Calculated properties

[r2SCAN] intermetallic Y₃Co₂Sn₇ (Cmmm, no. 65): unscreened plasma energy of the conduction electrons = 3.55 eV, lowest principal unscreened plasma frequency = 2.21 eV, ħω of the lowest plasmon = 14.23 eV, total solar absorptance of an opaque surface = 43 %, daylight transmission at 10 nm thickness = 18 %, width of the hyperbolic region = 0.00 eV
[r2SCAN+rVV10] NbWSeS3 (Pm): unscreened plasma energy of the conduction electrons = 2.10 eV, lowest principal unscreened plasma frequency = 0.39 eV, ħω of the lowest plasmon = 0.97 eV, interband absorption onset energy = 0.36 eV, optical transparency window width ΔE above the plasmon = 0.00 eV, total solar absorptance of an opaque surface = 68 %
[r2SCAN] Pd₇InSb₂P₂ (I4/mmm, no. 139): unscreened plasma energy of the conduction electrons = 4.40 eV, lowest principal unscreened plasma frequency = 2.44 eV, ħω of the lowest plasmon = 14.18 eV, plasmonic quality factor −ε_1/ε_2 at 633 nm = 0.59, total solar absorptance of an opaque surface = 33 %, daylight transmission at 10 nm thickness = 21 %
[r2SCAN] Sc₄InC₂As (P6̄m2, no. 187): unscreened plasma energy of the conduction electrons = 4.63 eV, lowest principal unscreened plasma frequency = 0.14 eV, ħω of the lowest plasmon = 13.14 eV, total solar absorptance of an opaque surface = 47 %, daylight transmission at 10 nm thickness = 35 %, width of the hyperbolic region = 0.54 eV
[r2SCAN] intermetallic YAl₂Sn (P4/mmm, no. 123): unscreened plasma energy of the conduction electrons = 7.21 eV, lowest principal unscreened plasma frequency = 6.99 eV, ħω of the lowest plasmon = 14.49 eV, plasmonic quality factor −ε_1/ε_2 at 633 nm = 0.34, total solar absorptance of an opaque surface = 28 %, daylight transmission at 10 nm thickness = 17 %
[r2SCAN] BaMg11Al (C2/m): unscreened plasma energy of the conduction electrons = 4.07 eV, lowest principal unscreened plasma frequency = 3.42 eV, ħω of the lowest plasmon = 10.49 eV, plasmonic quality factor −ε_1/ε_2 at 633 nm = 1.4, total solar absorptance of an opaque surface = 20 %, daylight transmission at 10 nm thickness = 21 %
[r2SCAN] NaEuPt₂P₂ (sodium europium platinum phosphide) (P6₃/mmc, no. 194): unscreened plasma energy of the conduction electrons = 4.65 eV, lowest principal unscreened plasma frequency = 2.01 eV, ħω of the lowest plasmon = 15.66 eV, plasmonic quality factor −ε_1/ε_2 at 633 nm = 0.56, total solar absorptance of an opaque surface = 45 %, daylight transmission at 10 nm thickness = 43 %
[r2SCAN] ScMgCu4Sn2 (P4/mmm): unscreened plasma energy of the conduction electrons = 4.79 eV, lowest principal unscreened plasma frequency = 4.74 eV, ħω of the lowest plasmon = 13.99 eV, plasmonic quality factor −ε_1/ε_2 at 633 nm = 0.14, total solar absorptance of an opaque surface = 38 %, daylight transmission at 10 nm thickness = 15 %
[r2SCAN] Sr₂Ni₃AgSb₄ (strontium nickel silver antimonide) (P4̄m2, no. 115): unscreened plasma energy of the conduction electrons = 3.87 eV, lowest principal unscreened plasma frequency = 3.29 eV, ħω of the lowest plasmon = 13.80 eV, plasmonic quality factor −ε_1/ε_2 at 633 nm = 0.24, total solar absorptance of an opaque surface = 46 %, daylight transmission at 10 nm thickness = 53 %
[r2SCAN] HfCu3 (Pmmn): unscreened plasma energy of the conduction electrons = 4.48 eV, lowest principal unscreened plasma frequency = 3.88 eV, ħω of the lowest plasmon = 14.23 eV, total solar absorptance of an opaque surface = 42 %, daylight transmission at 10 nm thickness = 29 %, width of the hyperbolic region = 0.00 eV
[r2SCAN] Ag4In3Sn (Pmm2): unscreened plasma energy of the conduction electrons = 6.53 eV, lowest principal unscreened plasma frequency = 5.41 eV, ħω of the lowest plasmon = 10.69 eV, plasmonic quality factor −ε_1/ε_2 at 633 nm = 1.1, total solar absorptance of an opaque surface = 19 %, daylight transmission at 10 nm thickness = 17 %
[r2SCAN] YPt₂GaGe (yttrium platinum gallium germanide) (P4/nmm, no. 129): unscreened plasma energy of the conduction electrons = 4.32 eV, lowest principal unscreened plasma frequency = 1.84 eV, ħω of the lowest plasmon = 14.13 eV, plasmonic quality factor −ε_1/ε_2 at 633 nm = 0.45, total solar absorptance of an opaque surface = 39 %, daylight transmission at 10 nm thickness = 33 %
[r2SCAN] intermetallic HfNiPtZn (I4̄m2, no. 119): unscreened plasma energy of the conduction electrons = 2.44 eV, lowest principal unscreened plasma frequency = 1.89 eV, ħω of the lowest plasmon = 14.28 eV, total solar absorptance of an opaque surface = 44 %, daylight transmission at 10 nm thickness = 19 %, width of the hyperbolic region = 0.00 eV
[r2SCAN] intermetallic Ca₂Pd₃Cu (R3̄m, no. 166): unscreened plasma energy of the conduction electrons = 4.29 eV, lowest principal unscreened plasma frequency = 4.15 eV, ħω of the lowest plasmon = 9.02 eV, plasmonic quality factor −ε_1/ε_2 at 633 nm = 0.29, total solar absorptance of an opaque surface = 40 %, daylight transmission at 10 nm thickness = 28 %
[r2SCAN] intermetallic CuAgAu₂ (P4/mmm, no. 123): unscreened plasma energy of the conduction electrons = 8.51 eV, lowest principal unscreened plasma frequency = 7.68 eV, plasmonic quality factor −ε_1/ε_2 at 633 nm = 2.5, total solar absorptance of an opaque surface = 20 %, daylight transmission at 10 nm thickness = 50 %, width of the hyperbolic region = 0.00 eV
[r2SCAN] intermetallic SrIn₄Ga₃ (P4/mmm, no. 123): unscreened plasma energy of the conduction electrons = 5.44 eV, lowest principal unscreened plasma frequency = 3.16 eV, ħω of the lowest plasmon = 11.67 eV, plasmonic quality factor −ε_1/ε_2 at 633 nm = 0.09, total solar absorptance of an opaque surface = 31 %, daylight transmission at 10 nm thickness = 14 %
[r2SCAN] CaYPd4Ge2 (P-6m2): unscreened plasma energy of the conduction electrons = 5.60 eV, lowest principal unscreened plasma frequency = 4.12 eV, ħω of the lowest plasmon = 13.28 eV, plasmonic quality factor −ε_1/ε_2 at 633 nm = 0.50, total solar absorptance of an opaque surface = 39 %, daylight transmission at 10 nm thickness = 56 %
[r2SCAN] intermetallic ScHfNiRh (F4̄3m, no. 216): unscreened plasma energy of the conduction electrons = 5.76 eV, ħω of the lowest plasmon = 12.28 eV, plasmonic quality factor −ε_1/ε_2 at 633 nm = 0.12, total solar absorptance of an opaque surface = 43 %, daylight transmission at 10 nm thickness = 45 %, mean imaginary dielectric constant ε₂ due to interband transitions at wavelengths of 800 to 2500 nm = 17
[r2SCAN] Mn₂Si (manganese silicide) (P6₃/mmc, no. 194): unscreened plasma energy of the conduction electrons = 4.39 eV, lowest principal unscreened plasma frequency = 3.95 eV, ħω of the lowest plasmon = 19.97 eV, plasmonic quality factor −ε_1/ε_2 at 633 nm = 0.01, total solar absorptance of an opaque surface = 44 %, daylight transmission at 10 nm thickness = 27 %
[r2SCAN] LaPd2Sb2 (I4/mmm): unscreened plasma energy of the conduction electrons = 4.10 eV, lowest principal unscreened plasma frequency = 3.92 eV, ħω of the lowest plasmon = 12.98 eV, total solar absorptance of an opaque surface = 46 %, daylight transmission at 10 nm thickness = 28 %, width of the hyperbolic region = 0.00 eV
[r2SCAN] intermetallic TiV₂Mo₆ (C2/m, no. 12): unscreened plasma energy of the conduction electrons = 5.51 eV, lowest principal unscreened plasma frequency = 5.13 eV, ħω of the lowest plasmon = 11.02 eV, plasmonic quality factor −ε_1/ε_2 at 633 nm = 0.07, total solar absorptance of an opaque surface = 33 %, daylight transmission at 10 nm thickness = 14 %
[r2SCAN] intermetallic Ti₂MoZn (P4/mmm, no. 123): unscreened plasma energy of the conduction electrons = 4.56 eV, lowest principal unscreened plasma frequency = 4.03 eV, ħω of the lowest plasmon = 13.19 eV, total solar absorptance of an opaque surface = 43 %, daylight transmission at 10 nm thickness = 19 %, width of the hyperbolic region = 0.00 eV
[r2SCAN] La₂Zn₅Ge (lanthanum zinc germanide) (Cmcm, no. 63): unscreened plasma energy of the conduction electrons = 2.83 eV, lowest principal unscreened plasma frequency = 2.19 eV, ħω of the lowest plasmon = 13.27 eV, total solar absorptance of an opaque surface = 43 %, daylight transmission at 10 nm thickness = 21 %, width of the hyperbolic region = 0.00 eV
[r2SCAN] La₃ScGe₂ (lanthanum scandium germanide) (Immm, no. 71): unscreened plasma energy of the conduction electrons = 2.26 eV, lowest principal unscreened plasma frequency = 1.70 eV, ħω of the lowest plasmon = 13.09 eV, total solar absorptance of an opaque surface = 50 %, daylight transmission at 10 nm thickness = 30 %, width of the hyperbolic region = 0.00 eV